- 3-layer stack of GaSe in AbbA BccB AbbA stacking, bottom-up stacking notation, uppercase anions: rev-vdW-DF2 with spin-orbit coupling (remark: not checked against measurements) layer-resolved CBM weight (layer 2, numbered bottom to top) 38 %, layer-resolved CBM weight (layer 3, numbered bottom to top) 31 %
- the aqueous cleavage of the Si-C bond of SiF3-CH3 (a cluster model of a low-k organosilicate) by two HF, 3 further explicit waters, etchant at 1 mol/L, its parts already together, associative path: DLPNO-CCSD(T)/CBS//B3LYP-D4 plus ωB97M-V/SMD solvation (remark: this method missed its lab check; the change with temperature is unreliable) log₁₀(k_TST/s⁻¹) per bond (80 °C, [preassociated etchant] = 1 M) -11.1
- amorphous In2O3, O atom (neighbours In at 2.18 Å (which has 7 O), In at 2.18 Å (6 O), In at 2.26 Å (5 O), In at 2.28 Å (6 O)), defect-free, quenched sample 2, 1 eV broadening, energy scale calibrated to ZnO's measured peak: r²SCAN with a full core hole (remark: not checked against measurements; a learned potential made the glass) oxygen K-edge photoabsorption cross section at peak 1 of 2 1.09 Mb, O K-edge XAS intensity at the top of peak 2 of 2 (as a cross section) 0.96 Mb
- monoclinic Hf0.5Zr0.5O2 (P21/c), coherent with the (111) plane of the polar phase at +2% biaxial strain, in its own most stable orientation, one SQS supercell (Hf16Zr16O64): LDA (remark: not checked against measurements) average clamped static dielectric constant 19.6, out-of-plane static dielectric constant (constant strain, long axis ~55° and twofold axis ~55° from the film normal, normal inside the obtuse angle) 20.2, ε∞ (mean) 5.31, lowest principal low-frequency permittivity at constant strain, electronic plus ionic 16.5, intermediate principal static dielectric constant at constant strain 20.7, ε_max^S (static, largest principal value) 21.8
- K3Hg11 (#71), r2SCAN-relaxed structure, a < b < c: HSE06 + Boltzmann transport with a constant mean free path (remark: the same calculation in r2SCAN missed its lab check; the mean Hall coefficient's sign depends on the scattering that is assumed) 295 K ordinary Hall coeff. (low field, B along a, − for electrons, + for holes) -7.36 ×10⁻¹⁰ m³/C, low-field Hall coefficient R0 for H ∥ b at T = 295 K 5.35 ×10⁻¹⁰ m³/C, initial slope dρ_H/dB of the ordinary Hall resistivity at 295 K for B ∥ c (negative if electron-like) 0.706 ×10⁻¹⁰ m³/C, ordinary Hall coefficient R0 in the weak-field limit at 295 K, averaged over directions (negative for electron-like carriers) -0.437 ×10⁻¹⁰ m³/C
- interfacial O in a coherent heterostructure of Cu(111) and two h-BN layers, most stable interstitial site, one solute atom per 0.66 nm², matched at 1:1 surface cells, rotated by 0°, BN strained by 0.7% and 0.7%: r²SCAN+rVV10 (remark: not checked against measurements; an idealized interface, with no sites tried inside the BN) ΔE_seg from a bulk Cu interstitial site (negative = attractive) -2.00 eV
- InP (F-43m) with Be on 3.12% of the In sites (6.1×10²⁰ cm⁻³), periodic array of neutral dopants, at the undoped r2SCAN+rVV10 lattice, no spin-orbit coupling: TASK on r²SCAN geometries (remark: not checked against measurements) doped-to-undoped band velocity ratio at the Fermi surface, corrected for supercell band folding 0.97, unfolded spectral weight at the Fermi level 98 %, contribution of beryllium orbitals to the band on the Fermi surface (FS) 0.4 %, host band weight on the substitution site before doping (at the Fermi surface) 0.8 %
- amorphous InGaZnO4 with a low mass density of 5.53 g cm⁻³, O atom (neighbours Zn at 1.87 Å (which has 4 O), In at 2.03 Å (4 O), In at 2.08 Å (5 O)), undefected host, quenched structure no. 6: r²SCAN ΔSCF (remark: not checked against measurements; a learned potential made the glass) O 1s chemical shift in binding energy, referenced to the average of all O sites in the defect-free film -0.04 eV
- SiC (F-43m), Ti on Si's site at the intrinsic stacking fault on (111), charge 0, relative to its site in the bulk: PBEsol on rescaled r²SCAN geometries (VASP) (remark: not checked against measurements) site energy at 0.3 Å from the fault center toward the cation face (hexagonal stacking) -0.062 eV, site energy at 2.2 Å from the fault center toward the anion face (hexagonal stacking) 0.002 eV, E_seg (cubic stacking, 2.8 Å from the fault midplane toward the cation face) -0.071 eV
- a-InGaO (In:Ga = 1:2), O atom (bonded to 3 Ga; 3.00 Å from the defect) at an O vacancy holding one H (charge +1; as H on metal; the missing O was bonded to 1 In and 2 Ga; nearest metals Ga at 1.9 Å, Ga at 2.0 Å, In at 2.3 Å, In at 3.3 Å and Ga at 3.5 Å): r2SCAN (remark: such values missed their lab check; a learned potential made the glass) NQCC C_Q for ¹⁷O 6.56 MHz, electric field gradient asymmetry parameter 0.19
- decomposition of chemisorbed or physisorbed CNH2 to surface-bound CNH and H on Ni/Si-terminated NiSi(111): rev-vdW-DF2 (remark: not checked against measurements) reaction energy at infinite separation of the adsorbed species -0.24 eV
- HfO2 in the tetragonal P42/nmc structure with In replacing 6.25% of the cations, charge-balanced by vacancies on 1.56% of the O sites, coherent with the (001) plane of the polar phase at 0% biaxial strain, in its own most stable orientation, one SQS supercell (Hf30In2O63): PBEsol (remark: the same calculation in r2SCAN+rVV10 missed its lab check; the tetragonal cell is distorted, and is tetragonal only on average) average clamped static dielectric constant 30.6, static κ normal to the film at fixed strain, in-plane fourfold axis 36.0, lowest principal low-frequency permittivity at constant strain, electronic plus ionic 19.9, intermediate principal static dielectric constant at constant strain 35.5, ε_max^S (static, largest principal value) 36.5
- amorphous Si3N4 with 4.3 NH2 and 4.3 NH per nm², reaction N-H* + RuCpEt(CO)2 → N-RuEt(CO)2* + CpH (RuCpEt(CO)2 = dicarbonyl(cyclopentadienyl)(ethyl)ruthenium) at a full inhibitor layer of acetylacetone (enol) (bound by Hacac + NH2* → C5H7O2* + NH3; 3.4 per nm²), less one molecule per cell,, 1.16 nm² cell, gas at 10 Pa: transition-state theory on ωB97M-V//r²SCAN+rVV10 (remark: not checked against measurements; its edge-sharing tetrahedra may be unusually reactive; one patch of a glass that a learned potential made; the separated products may be too high; the slab has a lower form; with estimated vibrations) base-10 logarithm of the product desorption rate constant in s⁻¹ at 250 °C 12.5
- an isolated pair of neutral Na and Co atoms, lowest electronic state found, relative to the separate atoms: scalar-relativistic ωB97M-V (remark: not checked against measurements) interaction potential at an internuclear distance of 1.6 Å 3.316 eV, interaction potential at an internuclear distance of 1.8 Å 1.153 eV, interaction potential at an internuclear distance of 2 Å 0.033 eV, interaction potential at an internuclear distance of 2.2 Å -0.553 eV
- amorphous hydrogenated silicon carbide (a-SiC:H) containing 42 at.% hydrogen (Si40C44H60 model), one HCl molecule, most favorable site in one cell, center to nearest glass atom 2.29 Å before insertion, shortest contact after insertion 1.70 Å for H–C, no thermal motion: r²SCAN+rVV10 (remark: the glass is a bond-switching model; for the intact gas, which may also react with the glass) Bader charge q_mol of the molecule -0.10 e, molecular bond length 1.348 Å, Δr_max of the host atoms 0.21 Å, glass-network distortion energy ΔE_dist 0.16 eV
- tetragonal (P42/nmc) ZrO2 with In on 12.5% of the cation sites and Nb on 12.5% of the cation sites, stress-free, one quasi-random Zr24In4Nb4O64 cell: r²SCAN+rVV10 (remark: this method missed its lab check) relative energy with respect to the ferroelectric Pca2_1 phase 19.9 meV per formula unit